DFT results

Crystal	System	Functional	Remark	Result
gaseous NHBr2⁻	doublet, in loosely held pieces, anion of: dibromoamine	ωB97X-D3(BJ)	-	N partial atomic charge (Hirshfeld) -0.23 e; H partial atomic charge (Hirshfeld) 0.07 e; algebraically smallest Hirshfeld charge of an individual bromine atom -0.81 e; most positive bromine Hirshfeld atomic charge -0.04 e; integrated spin density on the N atom (Hirshfeld partitioning) 0.80; integrated spin density on the H atom (Hirshfeld partitioning) 0.04
gaseous H2CN⁺	singlet, rearranged, cation of: methaniminyl radical	ωB97X-D3(BJ)	-	N partial atomic charge (Hirshfeld) 0.08 e
gaseous BrNO⁻	doublet, in loosely held pieces, anion of: nitrosyl bromide	ωB97X-D3(BJ)	-	N partial atomic charge (Hirshfeld) -0.04 e; O partial atomic charge (Hirshfeld) -0.09 e; Br partial atomic charge (Hirshfeld) -0.87 e; integrated spin density on the N atom (Hirshfeld partitioning) 0.65; integrated spin density on the O atom (Hirshfeld partitioning) 0.35; integrated spin density on the Br atom (Hirshfeld partitioning) 0.00
gaseous NF3⁺	doublet, cation of: nitrogen trifluoride	ωB97X-D3(BJ)	-	N partial atomic charge (Hirshfeld) 0.43 e; Hirshfeld charge on each F atom 0.19 e; integrated spin density on the N atom (Hirshfeld partitioning) 0.55; Hirshfeld spin density on each fluorine atom 0.15
gaseous PhCN⁺	doublet, cation of: benzonitrile	ωB97X-D3(BJ)	-	N partial atomic charge (Hirshfeld) -0.06 e; Hirshfeld charge on each C atom that bears no H 0.13 e; algebraically smallest Hirshfeld charge of an individual CH moiety 0.13 e; highest sum of Hirshfeld atomic charges within one CH group 0.23 e; integrated spin density on the N atom (Hirshfeld partitioning) 0.25; lowest Hirshfeld spin population on one C atom that bears no H -0.03
gaseous NF2⁺	singlet, cation of: nitrogen difluoride	ωB97X-D3(BJ)	-	N partial atomic charge (Hirshfeld) 0.47 e; Hirshfeld charge on each F atom 0.26 e
gaseous CNMe⁻	doublet, in loosely held pieces, anion of: methyl isocyanide	ωB97X-D3(BJ)	the ion is at best metastable	N partial atomic charge (Hirshfeld) -0.47 e; integrated spin density on the N atom (Hirshfeld partitioning) 0.00
gaseous NHBr2	name: dibromoamine	ωB97X-D3(BJ)	-	N partial atomic charge (Hirshfeld) -0.17 e; H partial atomic charge (Hirshfeld) 0.13 e; Hirshfeld charge on each Br atom 0.02 e
gaseous NO2⁺	singlet, cation of: nitrogen dioxide	ωB97X-D3(BJ)	-	N partial atomic charge (Hirshfeld) 0.54 e; Hirshfeld charge on each O atom 0.23 e
gaseous NSi2H6⁺	singlet, rearranged, cation of: disilylaminyl radical	ωB97X-D3(BJ)	-	N partial atomic charge (Hirshfeld) -0.31 e
gaseous NHBr⁺	triplet, cation of: bromohydridonitrogen	ωB97X-D3(BJ)	a ground state's spin is unsure	N partial atomic charge (Hirshfeld) 0.08 e; H partial atomic charge (Hirshfeld) 0.26 e; Br partial atomic charge (Hirshfeld) 0.66 e; integrated spin density on the N atom (Hirshfeld partitioning) 1.20; integrated spin density on the H atom (Hirshfeld partitioning) 0.07; integrated spin density on the Br atom (Hirshfeld partitioning) 0.73
gaseous ClNO2	name: nitryl chloride	ωB97X-D3(BJ)	-	N partial atomic charge (Hirshfeld) 0.25 e; Hirshfeld charge on each O atom -0.13 e; Cl partial atomic charge (Hirshfeld) 0.01 e
gaseous NCl3⁻	doublet, much stretched, anion of: nitrogen trichloride	ωB97X-D3(BJ)	-	N partial atomic charge (Hirshfeld) -0.13 e; algebraically smallest Hirshfeld charge of an individual chlorine atom -0.71 e; most positive chlorine Hirshfeld atomic charge -0.08 e; integrated spin density on the N atom (Hirshfeld partitioning) 0.63; lowest Hirshfeld spin population among the chlorine atoms 0.09; most positive spin population of an individual chlorine atom from Hirshfeld analysis 0.20
gaseous BrNO⁺	doublet, cation of: nitrosyl bromide	ωB97X-D3(BJ)	-	N partial atomic charge (Hirshfeld) 0.41 e; O partial atomic charge (Hirshfeld) 0.32 e; Br partial atomic charge (Hirshfeld) 0.26 e; integrated spin density on the N atom (Hirshfeld partitioning) -0.01; integrated spin density on the O atom (Hirshfeld partitioning) -0.02; integrated spin density on the Br atom (Hirshfeld partitioning) 1.03
gaseous NI	name: nitrogen monoiodide	ωB97X-D3(BJ)	-	N partial atomic charge (Hirshfeld) -0.14 e; I partial atomic charge (Hirshfeld) 0.14 e; integrated spin density on the N atom (Hirshfeld partitioning) 1.64; integrated spin density on the I atom (Hirshfeld partitioning) 0.36
gaseous NI3⁻	doublet, anion of: nitrogen triiodide	ωB97X-D3(BJ)	-	N partial atomic charge (Hirshfeld) -0.25 e; algebraically smallest Hirshfeld charge of an individual iodine atom -0.26 e; most positive iodine Hirshfeld atomic charge -0.24 e; integrated spin density on the N atom (Hirshfeld partitioning) 0.30; lowest Hirshfeld spin population among the iodine atoms 0.22; most positive spin population of an individual iodine atom from Hirshfeld analysis 0.25
gaseous NCl2Br	name: bromodichloroamine	ωB97X-D3(BJ)	-	N partial atomic charge (Hirshfeld) -0.09 e; Hirshfeld charge on each Cl atom 0.02 e; Br partial atomic charge (Hirshfeld) 0.05 e
gaseous NI⁺	doublet, cation of: nitrogen monoiodide	ωB97X-D3(BJ)	-	N partial atomic charge (Hirshfeld) 0.11 e; I partial atomic charge (Hirshfeld) 0.89 e; integrated spin density on the N atom (Hirshfeld partitioning) 1.15; integrated spin density on the I atom (Hirshfeld partitioning) -0.15
gaseous NHF2⁻	doublet, in loosely held pieces, anion of: difluoroamine	ωB97X-D3(BJ)	-	N partial atomic charge (Hirshfeld) -0.23 e; H partial atomic charge (Hirshfeld) 0.04 e; algebraically smallest Hirshfeld charge of an individual fluorine atom -0.65 e; most positive fluorine Hirshfeld atomic charge -0.15 e; integrated spin density on the N atom (Hirshfeld partitioning) 0.85; integrated spin density on the H atom (Hirshfeld partitioning) 0.03
gaseous NClBr2	name: dibromochloroamine	ωB97X-D3(BJ)	-	N partial atomic charge (Hirshfeld) -0.11 e; Cl partial atomic charge (Hirshfeld) 0.02 e; Hirshfeld charge on each Br atom 0.05 e
gaseous NiPr⁺	doublet, rearranged, cation of: isopropylnitrene	ωB97X-D3(BJ)	-	N partial atomic charge (Hirshfeld) 0.07 e; integrated spin density on the N atom (Hirshfeld partitioning) 0.69
gaseous NCl3⁺	doublet, cation of: nitrogen trichloride	ωB97X-D3(BJ)	-	N partial atomic charge (Hirshfeld) 0.07 e; Hirshfeld charge on each Cl atom 0.31 e; integrated spin density on the N atom (Hirshfeld partitioning) 0.49; Hirshfeld spin density on each chlorine atom 0.17
gaseous NF⁻	doublet, anion of: nitrogen monofluoride	ωB97X-D3(BJ)	-	N partial atomic charge (Hirshfeld) -0.70 e; F partial atomic charge (Hirshfeld) -0.30 e; integrated spin density on the N atom (Hirshfeld partitioning) 0.92; integrated spin density on the F atom (Hirshfeld partitioning) 0.08